DFT results

- Mo-Ru-Co compound MoRuCo (space group #194): MACE-MPA-0 (machine-learned potential) ΔE_f 0.04 eV per atom
- iron cobalt zinc silicide FeCoZnSi (space group #51), superlattice with 2/2 periodicity: PET-OMat-S (machine-learned potential) ΔE_f -0.28 eV per atom
- Pr-Ni-In compound PrNi₂In (space group #51): SevenNet-l3i5 (machine-learned potential) ΔE_f -0.41 eV per atom
- ordered V₃Al₀.₅Ga₀.₅ (space group #115), superlattice with 2/2 periodicity: DFT-PBEsol ΔE_f -0.16 eV per atom
- Mo-Al-Pt compound Mo₆AlPt (space group #200), superlattice with 1/1 periodicity: LAK (remark: doubtful: it includes the strain energy of another functional's geometry) ΔE_f -0.17 eV per atom
- Ga₄P₂AsSb (space group #82): DFT-r2SCAN ΔE_f -0.40 eV per atom
- Zr4CoPt (space group I422): DFT-r2SCAN ΔE_f -0.50 eV per atom
- CdPbZr6 (space group P4/mmm), 1 + 1 superlattice: DFT-PBEsol ΔE_f -0.16 eV per atom
- MoFePt2 (space group P4/mmm): PET-OMat-S (machine-learned potential) ΔE_f -0.26 eV per atom
- rubidium copper gold carbide Rb₂CuAuC₄ (space group #123), superlattice with 3/3 periodicity: PET-MAD-S 1.6 (machine-learned potential) ΔE_f 0.13 eV per atom
- Nb-Cu compound NbCu₂ (space group #227): TM (remark: doubtful: it includes the strain energy of another functional's geometry) ΔE_f 0.10 eV per atom
- Pd-Ag-Al-Ga compound Pd₄Ag₂AlGa (space group #47), superlattice with 1/1 periodicity: SevenNet-l3i5 (machine-learned potential) ΔE_f -0.57 eV per atom
- silver scandium sulfide AgScS₂ (space group #122): DFT-HSE06 ΔE_f -1.28 eV per atom
- Fe2Co4AlGa (space group P4/nmm), 2 + 2 superlattice: MACE-MPA-0 (machine-learned potential) ΔE_f -0.29 eV per atom
- Hf-Co-Ni-Pt compound Hf₄Co₂NiPt (space group #6), superlattice with 1/1 periodicity: DFT-PBEsol ΔE_f -0.62 eV per atom
- BaCaPt4Bi2Sb2 (space group P21/m), 2 + 2 superlattice: DFT (LDA) (remark: doubtful: it includes the strain energy of another functional's geometry) ΔE_f -0.62 eV per atom
- Pd2S (space group P63/mmc): optPBE-vdW ΔE_f -0.18 eV per atom
- Zr-Rh-Ag compound Zr₄RhAg (space group #65): PET-OMAD-S (machine-learned potential) ΔE_f -0.31 eV per atom
- Mn-Pt-Ni compound Mn₂PtNi₃ (space group #123): DFT-r2SCAN (remark: doubtful: it includes the strain energy of another functional's geometry) ΔE_f -0.19 eV per atom
- PtAuNiGa (space group P4/nmm), 1 + 1 superlattice: DFT (LDA) (remark: doubtful: it includes the strain energy of another functional's geometry) ΔE_f -0.28 eV per atom
- CdI2-type platinum dioxide: DFT-HSE06 (remark: doubtful: it includes the strain energy of another functional's geometry) ΔE_f -0.46 eV per atom [experiment: PtO2 (phase not stated): formation enthalpy = -134 kJ/mol (298 K)]
- Ni-Hg-Al compound Ni₃HgAl₂ (space group #123): DFT-r2SCAN ΔE_f -0.39 eV per atom
- fluorite-type copper dialuminide: MS2 (remark: doubtful: it includes the strain energy of another functional's geometry) ΔE_f -0.17 eV per atom [experiment: CuAl2 (I4/mcm): formation enthalpy = -9.75 kcal/mol, or -0.141 eV/atom (298 K)]
- cesium palladium bismuth antimonide Cs₂PdBiSb (space group #38), superlattice with 1/1 periodicity: SevenNet-0+D3(BJ) (machine-learned potential) ΔE_f -0.42 eV per atom
- Mn-Co compound MnCo (space group #63): DFT-PBEsol ΔE_f -0.01 eV per atom
- Y-Zr-Ir-Rh compound Y₃ZrIr₂Rh₂ (space group #123), superlattice with 4/4 periodicity: MS0 (remark: doubtful: it includes the strain energy of another functional's geometry) ΔE_f -0.81 eV per atom
- MgAsP (space group I212121), 1 + 1 superlattice: DFT-PBEsol ΔE_f -0.32 eV per atom
- Mn-Cu-Zn-Al compound MnCu₄ZnAl₂ (space group #123): PET-OMat-S (machine-learned potential) ΔE_f -0.15 eV per atom
- Li₄CaPbP₂H₂ (space group #12), superlattice with 2/2 periodicity: DFT-PBEsol ΔE_f -0.51 eV per atom
- Nb₂AgRuIr₂Cu₂ (space group #47), superlattice with 2/2 periodicity: PET-MAD-S 1.6 (machine-learned potential) ΔE_f -0.04 eV per atom
- scandium indium telluride ScInTe₂ (space group #187), superlattice with 4/4 periodicity: optPBE-vdW ΔE_f -0.79 eV per atom
- Cr3Mo3Si2 (space group R32), 1 + 1 superlattice: DFT-HSE06 (remark: doubtful: it includes the strain energy of another functional's geometry) ΔE_f 0.12 eV per atom